Crystal & Symmetry & System & Method & Remark & Result \\
\hline
Mg$_2$AuGa$_2$ & #12 & lithium-on-gold substitution, 1 in 6 & PBEsol & - & DOS within ~0.4 eV of E$_F$ 0.315 states/eV per atom \\
Sc$_5$Si$_2$Te & #69 & neutral silicon-on-tellurium antisite, 32-atom cell & HSE06 & - & DOS within ~0.4 eV of E$_F$ 0.896 states/eV per atom \\
Ti$_3$Nb$_3$C$_2$As$_2$ & #8 & - & r2SCAN & - & DOS within ~0.4 eV of E$_F$ 0.466 states/eV per atom; mixing energy relative to Nb$_3$CAs and Ti$_3$CAs in the Cmcm structure -10.80 meV atom⁻¹ \\
ScPd$_7$Ga$_2$ & #139 & lithium-on-palladium substitution (4-fold site), 14.3% Li & HSEsol & - & DOS within ~0.4 eV of E$_F$ 0.266 states/eV per atom \\
Rh3Zn & P63/mmc & neutral H interstitial, 24-atom cell & PBEsol & - & DOS within ~0.4 eV of E$_F$ 1.168 states/eV per atom \\
Cr$_2$Ir$_9$Ni & #123 & - & r2SCAN & doubtful & DOS within ~0.4 eV of E$_F$ 0.818 states/eV per atom; spin polarization near E$_F$ 19.01 %; largest atomic spin magnetic moment 2.348 Bohr magnetons \\
MgRh$_2$Al & #123 & - & r²SCAN+rVV10 & - & DOS within ~0.4 eV of E$_F$ 0.292 states/eV per atom \\
Sc2Al3Ge2 & C2/m & - & r2SCAN & - & DOS within ~0.4 eV of E$_F$ 0.294 states/eV per atom; Voigt–Reuss–Hill shear modulus 65.88 GPa; Young's modulus (Voigt–Reuss–Hill average) 160.1 GPa; Voigt-Reuss-Hill Poisson ratio ν$_{VRH}$ 0.215; polycrystalline P-wave velocity 6.529 km s⁻¹; transverse elastic wave velocity in the polycrystal 3.934 km s⁻¹ \\
TiRu$_3$P$_2$ & #26 & - & HSE06 & - & DOS within ~0.4 eV of E$_F$ 0.169 states/eV per atom \\
Ta2CN & P-6m2 & neutral B interstitial, 32-atom cell & HSE06 & - & DOS within ~0.4 eV of E$_F$ 0.318 states/eV per atom \\
BaSr$_3$Zn$_2$ & #12 & neutral zinc vacancy (site 1 of 2), 36-atom cell & r2SCAN & - & DOS within ~0.4 eV of E$_F$ 1.142 states/eV per atom \\
Ti$_3$Ta$_4$SiC$_4$ & #156 & neutral silicon-on-carbon antisite (site 2 of 4), 48-atom cell & r2SCAN & - & DOS within ~0.4 eV of E$_F$ 0.461 states/eV per atom \\
Cu$_3$AlS$_4$ & #121 & neutral aluminum-on-copper antisite (site 1 of 2), 40-atom cell & vdW-DF3-opt2 & - & DOS within ~0.4 eV of E$_F$ 0.567 states/eV per atom \\
Ba$_2$MgAg$_2$ & #127 & - & HSE06 & - & DOS within ~0.4 eV of E$_F$ 0.634 states/eV per atom \\
AuGeAs$_2$ & #122 & neutral arsenic vacancy, 32-atom cell & BLYP & - & DOS within ~0.4 eV of E$_F$ 0.430 states/eV per atom \\
NbWMoS6 & P3m1 & Se substituting for S (site 1 of 6), 1 in 24 & GFN1-xTB (tight binding) & doubtful: it relaxed to a cell whose proportions differ from the given one's by over 8% & DOS within ~0.4 eV of E$_F$ 0.340 states/eV per atom \\
Ta$_5$Si$_3$N & #193 & vanadium-on-tantalum substitution (17-fold site), 10% V & optB88-vdW & - & DOS within ~0.4 eV of E$_F$ 0.425 states/eV per atom \\
Cu3Au-type TiPt$_3$ & - & lithium-on-platinum substitution, 1 in 24 & MS-PBEl & - & DOS within ~0.4 eV of E$_F$ 0.666 states/eV per atom \\
Sc$_3$SiSe$_2$ & #15 & neutral hydrogen interstitial defect, 36-atom cell & PBEsol & - & DOS within ~0.4 eV of E$_F$ 0.328 states/eV per atom \\
MnFeGe & #62 & silicon-on-germanium substitution, 25% Si & PBEsol & - & DOS within ~0.4 eV of E$_F$ 0.602 states/eV per atom; spin polarization near E$_F$ -42.15 %; total magnetic moment per cell 19.23 Bohr magnetons; largest atomic spin magnetic moment 2.925 Bohr magnetons \\
MgIrO$_4$ & #30 & - & r2SCAN & - & DOS within ~0.4 eV of E$_F$ 0.659 states/eV per atom \\
Ca2Nb3O8 & C2/m & neutral Nb vacancy (site 2 of 2), 26-atom cell & LDA & doubtful: a missing or small moment may come from starting with too little spin, or none & DOS within ~0.4 eV of E$_F$ 0.116 states/eV per atom \\
Y₄SiSbTe₂ & No. 10 & neutral silicon interstitial, 32-atom supercell & r2SCAN & - & DOS within ~0.4 eV of E$_F$ 0.317 states/eV per atom \\
Sc6MnBi2 & P-62m & Si substituting for Bi, 25% Si & r2SCAN & - & DOS within ~0.4 eV of E$_F$ 0.514 states/eV per atom; spin polarization near E$_F$ 10.62 %; total magnetic moment per cell 2.334 Bohr magnetons; largest atomic spin magnetic moment 3.569 Bohr magnetons \\
MoRh$_2$Cu & #139 & neutral copper-on-rhodium antisite, 32-atom cell & PBEsol & - & DOS within ~0.4 eV of E$_F$ 0.637 states/eV per atom \\
MoNi8 & I4/mmm & neutral H interstitial, 27-atom cell & LDA & - & DOS within ~0.4 eV of E$_F$ 1.186 states/eV per atom \\
Sc$_2$NbB$_6$ & #191 & neutral scandium vacancy, 27-atom cell & MN15-L & - & DOS within ~0.4 eV of E$_F$ 0.185 states/eV per atom \\
WRhNi$_4$ & #216 & - & PBEsol & - & DOS within ~0.4 eV of E$_F$ 1.048 states/eV per atom \\
Sc2RhIn8 & P4/mmm & neutral In interstitial, 33-atom cell & PBEsol & - & DOS within ~0.4 eV of E$_F$ 0.430 states/eV per atom \\
TaW$_3$SSe$_7$ & #8 & tellurium-on-selenium substitution (site 4 of 7), 7.14% Te & optB88-vdW & doubtful: the cells may differ in a second way, such as a distortion that only some of them made, so their differences needn't come from the stated change & DOS within ~0.4 eV of E$_F$ 0.244 states/eV per atom \\
AuCu$_5$Zn$_2$ & #55 & - & r2SCAN & - & DOS within ~0.4 eV of E$_F$ 0.278 states/eV per atom \\
CaPd$_4$In$_2$Sn & #166 & neutral indium-on-palladium antisite (14-fold site), 32-atom cell & HSE12s & - & DOS within ~0.4 eV of E$_F$ 0.289 states/eV per atom \\